Q: What does transition-state theory on HSE06-D3(BJ)//r2SCAN+rVV10 give for the reaction [C4H10O3P]H* + Hf(NMe2)4 → [C4H10O3P]Hf(NMe2)3* + HNMe2 (Hf(NMe2)4 = tetrakis(dimethylamido)hafnium) at a full inhibitor layer of butylphosphonic acid (bound by BuPO3H2 + OH* → PC4H10O3* + H2O; 4.5 per nm²), less one molecule per cell, on hydroxylated ZrO₂(1̄11) in the monoclinic phase, with 4.5 bridging OH/nm² (lateral cell area 1.33 nm², under 10 Pa of gas) (remark: not checked against measurements; a chelated product may be lower; from a constrained structure, not a true saddle; the reference layer relaxed to a lower form; the top may be a constrained point on the way into the layer; with estimated vibrations)?
A: The log10 of the net rate per site in s⁻¹, ignoring competing reactions (150 °C) is -0.2, the log10 of the net rate per site in s⁻¹, ignoring competing reactions (250 °C) is -1.8 and the log10 of the net rate per site in s⁻¹, ignoring competing reactions (350 °C) is -2.8.

Q: What does transition-state theory on HSE06-D3(BJ)//r2SCAN+rVV10 give for the reaction Hf(OiPr)4 → Hf(OiPr)3* + OiPr* (Hf(OiPr)4 = tetraisopropoxohafnium) on OH-terminated amorphous Ta₂O₅ (4.7 OH nm⁻²) (lateral cell area 1.27 nm², under 10 Pa of gas) (remark: r2SCAN+rVV10 missed its lab check on sticking probabilities; crowded by its periodic images; one patch of a glass that a learned potential made; the adsorbed molecule has a nearly broken bond; the product can fall back, so it assumes a further step that takes 1 s; the saddle may be that of another motion; the slab has a lower form; with estimated vibrations)?
A: The log10 of the net rate per site in s⁻¹, ignoring competing reactions (150 °C) is 4.1, the log10 of the net rate per site in s⁻¹, ignoring competing reactions (250 °C) is 4.1, the log10 of the net rate per site in s⁻¹, ignoring competing reactions (350 °C) is 4.0 and the log10 of the net rate per site in s⁻¹, ignoring competing reactions (450 °C) is 3.1.

Q: What does transition-state theory on HSE06-D3(BJ)//r2SCAN+rVV10 give for the reaction [C2H3O2]* + Ru(acac)3 → acac* + [C2H3O2]Ru(acac)2 (Ru(acac)3 = tris(acetylacetonato)ruthenium) at a full inhibitor layer of acetic acid (bound by AcOH + OH* → C2H3O2* + H2O; 3.4 per nm²), less one molecule per cell, on OH-terminated amorphous SiO₂ (4.1 OH nm⁻²) (lateral cell area 1.45 nm², under 10 Pa of gas) (remark: not checked against measurements; crowded by its periodic images; one patch of a glass that a learned potential made; the slab has a lower form; with estimated vibrations)?
A: The log10 of the net rate per site in s⁻¹, ignoring competing reactions (150 °C) is -20.6, the log10 of the net rate per site in s⁻¹, ignoring competing reactions (250 °C) is -17.7 and the log10 of the net rate per site in s⁻¹, ignoring competing reactions (350 °C) is -15.6.

Q: What does transition-state theory on rev-vdW-DF2//r2SCAN+rVV10 give for the reaction [O]* + MoO2(acac)2 → acac* + [O]MoO2(acac) (MoO2(acac)2 = bis(acetylacetonato)dioxomolybdenum) at a full inhibitor layer of acetic acid (bound by AcOH → C2H3O* + O* + ½ H2; 3.9 per nm²) on bare Mo(110) slab (lateral cell area 1.54 nm², under 10 Pa of gas) (remark: not checked against measurements; no saddle was found; the products lie above the transition state; with estimated vibrations)?
A: The log10 of the net rate per site in s⁻¹, ignoring competing reactions (150 °C) is -41.3, the log10 of the net rate per site in s⁻¹, ignoring competing reactions (250 °C) is -29.4 and the log10 of the net rate per site in s⁻¹, ignoring competing reactions (350 °C) is -21.3.